First-principles data

* amorphous Ga-Zn mixed oxide with a molar Ga-to-Zn ratio of 5:1, O atom (bonded to 3 Ga at 1.81 to 2.00 Å), no defects, quench #8: HSE06 on r2SCAN geometries (remark: such values missed their lab check; a learned potential made the glass) quadrupole coupling C_Q of ¹⁷O 5.24 MHz
* bare β-Ga2O3(010), C atom (in C2H6N; bonded to 3 H and N; one of 2 alike) of reacted SiMe2(NMe2)2 (split into C4H12NSi (on Ga and O) and C2H6N (on Ga)), coverage 0.73 per nm²: r2SCAN ΔSCF on r2SCAN+rVV10 geometries (remark: not checked against measurements; the surface is metastable, as it has a lower form; other products may be lower) core-level C 1s binding-energy shift (relative to C bonded to 3 H and N in gaseous SiMe2(NMe2)2) 0.21 eV, initial-state part of the C 1s shift (relative to C bonded to 3 H and N in gaseous SiMe2(NMe2)2) 1.36 eV, final-state (screening) part of the C 1s shift (relative to C bonded to 3 H and N in gaseous SiMe2(NMe2)2) -1.15 eV
* a 5-atom Ru cluster on hydroxylated monoclinic HfO2(-111), with 2.3 terminal OH and 2.3 bridging OH per nm², lowest form found, unreacted with the surface: rev-vdW-DF2 (remark: the same calculation in r2SCAN+rVV10 missed its lab check; the intact adatom is only metastable; rests on an intact structure that is metastable against reacting with the surface) binding energy per atom against isolated adatoms (positive if bound) 1.66 eV, energy to detach one atom as an isolated adatom 2.75 eV
* acetic acid adsorbed on GaN(10-10), with one F on each top Ga and one H on each top N, coverage 1.01 per nm², intact: HSE06-D3//r2SCAN+rVV10 (remark: not checked against measurements) adsorption energy (negative if bound) -0.95 eV
* transition structure for formation of AlHF$_{2}$ and SiF(CH$_{3}$)$_{3}$ via gas-phase ligand exchange of AlF$_{3}$ with SiH(CH$_{3}$)$_{3}$, on the S = 0 spin surface: ωB97X-D3(BJ) Al-F distance (breaking bond) 1.75 Å, Al-F Mayer bond order (breaking bond) 0.71, Si-H distance (breaking bond) 1.82 Å, Si-H Mayer bond order (breaking bond) 0.39, Al-H distance (forming bond) 1.64 Å, Al-H Mayer bond order (forming bond) 0.56
* O vacancy in the near-interface region of the SiO$_{2}$/4H-SiC stack with polar interfaces, model 3, 3.8 Å from interface 1 on the amorphous SiO$_{2}$ side, Si-face (0001) 4H-SiC/SiO$_{2}$ interface, bonded to 2 Si atoms: TASK (remark: one site in one model; includes a wider rearrangement of the stack; the carrier is trapped on other atoms nearby; its rebonding leaves an atom further out short of a bond; not converged with the cell's size; the same calculation in HSE06 missed its lab check) effective correlation energy U (charge +1) -0.96 eV
* zinc-blende InP in F-43m, Na on In's site, charge -1, spin 1/2, about C3v symmetry, nucleus: In with 4 P at 2.55 to 2.57 Å, 2.56 Å from the atom with the most spin, mean of 3 alike: HSE (remark: the isotropic part lacks core polarization) isotropic ¹¹⁵In hyperfine coupling a -103 MHz, axial ¹¹⁵In hyperfine coupling b (A∥ = a + 2b) -2.75 MHz
* clean (0001)-oriented ruthenium surface, one impact of a neutral 5 eV Cl atom, impacting along the normal, in-plane distances 0.77 Å from the uppermost Ru and 1.30 Å from an Ru 2.0 Å below the top, at 0 K, when the force on the projectile peaks: r2SCAN+rVV10 on r2SCAN geometries (remark: not checked against measurements; one trajectory, not a mean) potential energy (relative to the slab at rest and the projectile far away) 1.71 eV
* amorphous multicomponent oxide with In, Ga and Zn cations in a mole ratio of 2:1:1, O atom (bonded to 3 In and 1 Zn; 3.34 Å from the defect) at interstitial H (charge +1; as a hydroxyl; nearest metals Zn at 2.5 Å, In at 2.5 Å, Ga at 2.7 Å, In at 2.7 Å and In at 2.9 Å): r²SCAN (remark: not checked against measurements; a learned potential made the glass; includes a lasting rearrangement of the glass; without the cell's charged background, about 0.2 eV higher per unit of positive charge; with the core hole its sign may differ) initial-state O 1s binding-energy shift (relative to its element's mean in the defect-free film) -0.46 eV, initial-state O 1s binding-energy shift (relative to the same atom without the defect) 0.15 eV
* amorphous multicomponent oxide with In, Ga and Zn cations in a mole ratio of 2:3:1, 15 O atoms (those within 4 Å of the defect) at an O vacancy (charge +2; the missing O was bonded to 2 In and 2 Ga; nearest metals Ga at 2.2 Å, In at 2.4 Å, In at 2.5 Å, Ga at 3.0 Å and Ga at 3.3 Å): r²SCAN (remark: not checked against measurements; a learned potential made the glass; without the cell's charged background, about 0.2 eV higher per unit of positive charge) mean initial-state O 1s binding-energy shift (relative to the same atoms without the defect) 0.16 eV
* GeS$_{2}$ in non-crystalline form, reaction Ge-S + HCl → Ge-Cl + H-S of one molecule with one Ge-S bond, one representative site, d(Ge–S) = 2.21 Å, ∠Ge–S–Ge = 98°, attacked Ge bound to 4 S, leaving S to 2 Ge: r2SCAN+rVV10 (remark: this method missed its lab check on reaction energies; a learned potential made the glass; other bonds change too) reaction energy (from the free gas and the empty glass, negative if favourable) 0.05 eV
* Ba:HfO$_{2}$ in the antipolar Pbca phase, 6.25 cation% Ba, with compensating V_O on 3.12% of O sites, 0% biaxial strain relative to the polar phase's (001) plane, lowest-energy orientation for this phase, one Hf$_{30}$Ba$_{2}$O$_{62}$ SQS cell: HSE06 on r2SCAN+rVV10 geometries (remark: not checked against measurements) energy relative to the polar Pca21 film -24.0 meV per formula unit
* amorphous In-Zn mixed oxide with a molar In-to-Zn ratio of 1:3, O atom (bonded to 2 In and 2 Zn; 3.79 Å from the defect) at an O vacancy holding one H (charge +1; as H on metal; the missing O was bonded to 1 In and 3 Zn; nearest metals Zn at 2.0 Å, Zn at 2.1 Å, In at 2.4 Å, Zn at 2.8 Å and Zn at 3.4 Å): HSE06 on r2SCAN geometries (remark: such values missed their lab check; a learned potential made the glass) quadrupole coupling C_Q of ¹⁷O 1.31 MHz
* single H substituting for one O in amorphous Sn–Zn oxide of composition Sn:Zn = 2:1, mean across sites: HSE (remark: a learned potential made the glass; not checked against measurements) reaction energy per H of filling the vacancy from H2 gas (negative if favourable) (charge 0 when empty and +1 when filled, Fermi level at the conduction band minimum) -0.69 eV, reaction energy per H of filling the vacancy from H2 gas (negative if favourable) (charge +2 when empty and +1 when filled, Fermi level at the conduction band minimum) -0.38 eV
* Os in P63/mmc, Rh migration by the vacancy mechanism, on Os's site, paired with a vacancy of Os: r²SCAN Bader charge of Rh (at the transition state) -0.13 e, magnetic moment of Rh (at the transition state) 0 μB, relaxation volume (at the transition state) -1.0 Å³, shortest Rh-Os distance (at the transition state) 2.68 Å
* amorphous In-Ga oxide (In:Ga = 1:5), O atom (of a hydroxyl; neighbours Ga at 1.87 Å (which has 5 O), In at 2.19 Å (6 O); H at 1.040 Å; 1.04 Å from the defect) at interstitial H (charge +1; as a hydroxyl; nearest metals Ga at 2.3 Å, Ga at 2.5 Å, In at 2.5 Å, Ga at 2.6 Å and Ga at 3.0 Å), 1 eV broadening, energy scale calibrated to ZnO's measured peak: LAK with a full core hole on r2SCAN geometries (remark: such values missed their lab check; a learned potential made the glass) onset of the O K-edge absorption (where the cross-section reaches 0.25 Mb) 533.32 eV, centroid of the O K-edge absorption (over 528 to 548 eV) 539.84 eV, peak energy of the O K-edge absorption (1st of 4 peaks) 534.9 eV, peak energy of the O K-edge absorption (2nd of 4 peaks) 538.8 eV, peak energy of the O K-edge absorption (3rd of 4 peaks) 540.6 eV, peak energy of the O K-edge absorption (4th of 4 peaks) 545.5 eV